Computed values

Calculations on ScPdGa4 (space group Cmcm) with r²SCAN yield a formation energy of -0.52 eV/atom.
With VASP (RPBE), we obtain for Pt3Au on Os(0001) at a strain of −1.5%, a temperature of 25 °C and a pressure of 1 Pa a lowest exchange energy with the second layer of 1.49 eV, a barrier of O + H of 0.97 eV, a barrier of OH + H of 0.60 eV and a log10 of the cleaning time in seconds of 4.37.
Calculations on Sr3Ga2O5I2 (space group I4/mmm) with r²SCAN yield an electronic permittivity by r2SCAN of 4.13.
With r²SCAN, we obtain for D1a MoNi4 (110) (nonmagnetic calculation) a surface energy of 2.83 J/m2.
Calculations on Mg2GeS4 (space group Fd-3m) with HSE06 yield a theoretical band gap of 1.25 eV.
Calculations on Ga3InAs3Sb on AlGa3Sb4 at +1% strain, cation first with PBEsol yield a size of the barrier's strain of 5.21 %.
Calculations on KHf3Sb2 (001) (space group P4/mmm) with r2SCAN+rVV10 yield a surface energy of 0.51 J/m2.
With r²SCAN, we obtain for Pd5CdSe (space group P4/mmm) a volume of 16.4 Å³/atom.